Calculated properties

With r2SCANh, we obtain for Cs$_2$Pd$_3$Se$_4$ (Fmmm) a calculated energy band gap of 1.8 eV.
Calculations on the (001) Cs$_6$Sb$_2$Se$_7$ surface (P2$_1$) with r2SCAN+rVV10 yield a χ (semilocal DFT) of 1.92 eV and an ionization potential (semilocal DFT) of 3.65 eV.
Calculations on Cs$_3$Rb$_2$AgP$_2$ (P6$_3$/mmc) with r2SCAN yield a net magnetic moment μ of 0.0 μB per atom.
With r2SCAN, we obtain for the (110) surface of ScFe (Pm-3m) a surface energy γ of 0.7 J/m2.
With r2SCAN, we obtain for Y$_3$Co$_7$Au$_2$ (Pmma) (remark: the magnetic order is undecided) a net magnetic moment μ of 0.9 μB per atom.
With r2SCAN, we obtain for La$_4$IrCu$_2$Si$_3$HCl (P3m1) an area-weighted mean surface energy from the Wulff construction of 0.72 J/m2, a dominant facet family's share of the equilibrium crystal shape (ECS) area of 56 %, a Wulff shape flatness of 2.87, an elongation of the Wulff shape of 1, a sphericity Ψ of the equilibrium particle shape of 0.78 and a formation energy of a 5 nm nanoparticle of -0.857 eV/atom.
With r2SCAN, we obtain for the (011) Cu$_3$AlTe$_3$ surface (Pnma) a surface energy γ of 0.3 J/m2.
Calculations on YbY$_2$HfSe$_6$ (R3) with r2SCAN yield a shear modulus μ of 26 GPa and an E-modulus of 69 GPa.